Calculated properties

When the reaction Ru(CH2CHCHCH2)(CO)* → Ru(CH2CHCHCH2)* + CO* on Ru(0001) is calculated with rev-vdW-DF2 (remark: this method missed its lab check), the activation barrier from the adsorbed reactant is 0.77 eV. We ran rev-vdW-DF2 on the bond scission of adsorbed MoO₂Cl₂ that gives MoO₂Cl* and Cl* on molybdenum (110) (remark: this method missed its lab check; it probably has a faster way to split) and found that its activation barrier from the adsorbed reactant is 0.50 eV and its energy of the transition state relative to the gas-phase reactant is -4.49 eV.